DFT results

compound; space group; theory; result
stringhamite (CaCuSiO4·H2O); -; r²SCAN+U; "main component V_zz of the EFG tensor at Ca 1.33 ×10²¹ V/m²; asymmetry parameter of the electric field gradient at Ca 0.17; Ca quadrupolar coupling constant C_Q (absolute value) 1.31 MHz; highest nuclear quadrupole resonance frequency of calcium 0.281 MHz; main component V_zz of the EFG tensor at Si 1.57 ×10²¹ V/m²; asymmetry parameter of the electric field gradient at Si 0.66"
tetragonal Al4IrY2Ge2; I4/mmm; r²SCAN; N(E_F) including spin-orbit coupling 0.21 per eV per atom
trigonal BiCaCsI6; P312; r²SCAN+rVV10; volume 49.7 Å³/atom
triclinic C32H36Al2Cl2CrN2S2; P-1; r²SCAN+rVV10 shifted to the HSE06 gap; "n(589 nm) at 30° from c 1.64; n (λ = 589 nm, E at 40° to b) 1.85; n (λ = 589 nm, E at 23° to a) 1.88"